When a substrate-free Hf$_{0.5}$Zr$_{0.5}$O$_{2}$ film 6 cation layers thick, cut parallel to the (111) plane of the monoclinic P21/c crystal (Hf and Zr in alternate planes, bare, 2 Y on Hf sites and 1 O vacancy per 49 Å² cell, dopants in the outermost cation layer) is calculated with PBEsol on r2SCAN+rVV10 geometries (remark: not checked against measurements), the solution energy with chemical potentials set by bixbyite-type Y$_{2}$O$_{3}$ and m-HfO$_{2}$ is -0.250 eV per Y and the vacuum-level step change ΔΔE_vac (doped minus undoped, dopant side minus opposite side) is -0.33 eV.